DFT results

Crystal & Space group & Case & Functional & Remark & Result \\
\hline
added Nb atom in a-Si$_{3}$N$_{4}$ & - & total cell charge +2, mean over cells of the lowest-energy site & r2SCAN & this method missed its lab check; a learned potential made the glass; the guest binds to a flaw of the glass in some cells & nearest-neighbor distance of Nb 2.02 Å \\
SiC & P63mc & Nb on Si's site at the Si core of the basal 90° Shockley partial, 4H polytype, Burgers vector 1/3⟨1-100⟩, line along ⟨11-20⟩, glide plane (0001), core structure: glide set, with the double-period reconstruction, one defect per 12.3 Å of line & r2SCAN & - & shortest bond length of Nb at the dislocation core in the +1 charge state 2.05 Å; Löwdin charge on Nb at the dislocation core in charge state +1 1.23 e; separation between the most favourable binding site and the centre of the dislocation core in charge state +1 2.0 Å; excess Voronoi volume, in the undecorated dislocation core, of the lowest-energy site for defect charge +1 8.1 % \\